formula	system	theory	remark	largest displacement of an atom of the sheet [Å]	net spin moment [μB]
individual H₂S molecule on an unsupported graphene monolayer containing a single-ring six-vacancy cluster with 6 N_C substitutions on its rim	dissociated and chemisorbed	r²SCAN+rVV10	one such state, which may not be the lowest	0.42	0.00